Crystal & Space group & System & Functional & Remark & Te 3d core-level shift with respect to Te_Si in the +2 charge state [eV] \\
\hline
diamond cubic Si & Fd$\bar{3}$m & substitutional Te paired with a single vacancy, charge -2, atom: Te with 6 Si at 2.86 Å, part of the defect & PBEsol ΔSCF on r2SCAN geometries & such values missed their lab check, which had only other elements; one k-point can split like atoms by about 0.3 eV & -1.88 \\